Calculated properties

At the r2SCAN level, a neutral N interstitial in YNi4Zn8 in C2/m (26-atom cell, from the pure elements) shows a formation energy of 0.2 eV.
According to r2SCAN+SOC, the S_Pb⁰ defect (site 3 of 3) in Pb3Zn2S5 in Cm, No. 8 (30-atom simulation cell, with respect to the elemental phases) (remark: doubtful: it includes the strain energy of another functional's geometry) has a formation energy of 2.1 eV.
According to LDA, the Br_Te⁰ defect in CoTeBr in Pmmn, No. 59 (24-atom simulation cell, with respect to the elemental phases) (remark: doubtful: it includes the strain energy of another functional's geometry) has a formation energy of -0.3 eV.
At the r2SCAN-L level, the Ru_Sc⁰ defect (next to 1 Ga, 7 Ru and 6 Sc) in Sc4Ru3Ga in R-3m, No. 166 (32-atom simulation cell, with respect to the elemental phases) (remark: doubtful: it includes the strain energy of another functional's geometry) shows a formation energy of 2.1 eV.
At the mBEEF level, a neutral Ti-on-Hf antisite (site 1 of 3) in Hf5TiN6 in P-6m2 (48-atom cell, from the pure elements) (remark: doubtful: it includes the strain energy of another functional's geometry) shows a formation energy of 0.4 eV.
According to SevenNet-l3i5 (machine-learned potential), the O_i⁰ defect in Hf2GaN in P63/mmc, No. 194 (32-atom simulation cell, with respect to the elemental phases) has a formation energy of -2.7 eV.
At the r2SCAN level, a neutral O vacancy (next to 1 Al) in MgLuAlO4 in R3m (28-atom cell, from the pure elements) shows a formation energy of 7.1 eV.
According to r2SCAN+SOC, the V_In⁰ defect (12-fold site) in ScAuIn5 in P4/mmm, No. 123 (28-atom simulation cell, with respect to the elemental phases) (remark: doubtful: it includes the strain energy of another functional's geometry) has a formation energy of 0.0 eV.
According to r2SCAN, the O_i⁰ defect in ScZr2InN in P4/mmm, No. 123 (30-atom simulation cell, with respect to the elemental phases) has a formation energy of -4.1 eV.
At the PET-OMAD-S (machine-learned potential) level, the Si_Cu⁰ defect in BaCu2Si in R-3m, No. 166 (32-atom simulation cell, with respect to the elemental phases) shows a formation energy of 0.0 eV.
At the vdW-DF3-opt2 level, the Vac_W⁰ defect in VW in Pm-3m, No. 221 (tungsten-rich, 32 atoms/cell) (remark: doubtful: it includes the strain energy of another functional's geometry) shows a formation energy of 3.8 eV.
According to MACE-MPA-0+D3(BJ) (machine-learned potential), the N_i⁰ defect in VNCl4 in P-1, No. 2 (36-atom simulation cell, with respect to the elemental phases) has a formation energy of 0.9 eV.
According to r2SCAN, the V_Zr⁰ defect (site 4 of 4) in HfZr5N3 in Cmmm, No. 65 (36-atom simulation cell, with respect to the elemental phases) has a formation energy of 4.1 eV.
According to HSE06, the Bi_Sc⁰ defect (site 3 of 3) in Sc4BiSe3 in Pmmm, No. 47 (32-atom simulation cell, with respect to the elemental phases) (remark: doubtful: it includes the strain energy of another functional's geometry) has a formation energy of 4.0 eV.
According to r2SCAN, the V_Zn⁰ defect in SrAg2Zn in R-3m, No. 166 (32-atom simulation cell, with respect to the elemental phases) (remark: doubtful) has a formation energy of 1.1 eV.
According to LDA, the Pt_Fe⁰ defect in HfFe4Pt in F-43m, No. 216 (24-atom simulation cell, with respect to the elemental phases) (remark: doubtful: it includes the strain energy of another functional's geometry) has a formation energy of -0.9 eV.
According to MACE-MPA-0 (machine-learned potential), the W_Mo⁰ defect (site 2 of 2) in NbWMo2Se8 in Cm, No. 8 (24-atom simulation cell, with respect to the elemental phases) (remark: doubtful: it includes the strain energy of another functional's geometry) has a formation energy of 0.3 eV.
At the PBEsol level, a neutral Ba vacancy in BaSn2Te3 in Pmc21 (24-atom cell, from the pure elements) shows a formation energy of 4.2 eV.
At the r2SCAN level, the Pd_Ga⁰ defect in Mg3Y3PdGa2 in P31m, No. 157 (27-atom simulation cell, with respect to the elemental phases) shows a formation energy of 0.0 eV.
According to HSE06, the P_i⁰ defect in In2AlP3 in Pm, No. 6 (24-atom simulation cell, with respect to the elemental phases) (remark: doubtful: it includes the strain energy of another functional's geometry) has a formation energy of 3.1 eV.
At the MS-PBEl level, the V_Mg⁰ defect in BaMg2InGa in I4mm, No. 107 (25-atom simulation cell, with respect to the elemental phases) (remark: doubtful: it includes the strain energy of another functional's geometry) shows a formation energy of 1.5 eV.
At the r2SCAN level, the N_i⁰ defect in Ti2V2C3N in R-3m, No. 166 (32-atom simulation cell, with respect to the elemental phases) shows a formation energy of 3.8 eV.
At the PBEsol level, the Si_Au⁰ defect in V6AuSi in Pm-3, No. 200 (32-atom simulation cell, with respect to the elemental phases) shows a formation energy of -2.1 eV.
According to r2SCAN, a neutral F vacancy in KTe3O6F in R-3 (44-atom cell, from the pure elements) has a formation energy of 4.6 eV.